Computed values

Compound  Space group  Theory  Remark  Result
Ba3CaPt2O9  #164  r2SCAN  -  mean local plus induced spin moment per Pt atom 1 Bohr magnetons
Ti2VGe  #123  r2SCAN  With all its spins parallel, the crystal lies 15 meV per spin above this order in r2SCAN, which is far less than in the model. So its spins don't follow the model, and none of these values can be relied on  mean local plus induced spin moment per V atom 1.07 Bohr magnetons
NbWMn4  #216  r2SCAN  With all its spins parallel, the crystal lies 90 meV per spin above this order in r2SCAN, which is far less than in the model. So its spins don't follow the model, and none of these values can be relied on  mean local plus induced spin moment per Mn atom 2.7 Bohr magnetons
Nb2Co3Ge  #194  r2SCAN  -  mean local plus induced spin moment per Co atom 2.12 Bohr magnetons
Co2FeGeO6  R3  r2SCAN+U  -  mean local plus induced spin moment per Fe atom 5 Bohr magnetons
VWFe2  #123  r2SCAN  -  mean local plus induced spin moment per V atom 1.33 Bohr magnetons; mean local plus induced spin moment per Fe atom 2.25 Bohr magnetons
Ba2V2O5  #123  r2SCAN  -  mean local plus induced spin moment per V atom 1.77 Bohr magnetons
CaMn3Ga4O12  #204  r2SCAN  -  mean local plus induced spin moment per Mn atom 3.66 Bohr magnetons